With DFT (r2SCAN), we obtain for a (11-20) film of BaYZn2Ge2 (about 8 Å thick (on the ordered crystal's own axes)) a work function Φ of 3.33 eV. Calculations on SnPtS2Se2 (C2/m) with rSCAN yield an E_onset (α = 10 μm⁻¹) of 1.654 eV, a power reflection coefficient at 589 nm of 39.57 %, a n at 589 nm of 4.100, an optical extinction coefficient at a wavelength of 589 nm of 1.062, a n at 193 nm of 2.095 and an optical extinction coefficient at a wavelength of 193 nm of 1.926. With DFT (r2SCAN), we obtain for MnSe8Sn2V (P-1, triclinic) (remark: not the ground state; doubtful: it includes the strain energy of another functional's geometry) an enthalpy of formation of -0.53 eV atom⁻¹. Calculations on TiWO4 (C2/m) with PET-OMAD-S+D3(BJ) (machine-learned potential) yield a V/N of 12.0 Å^3/atom.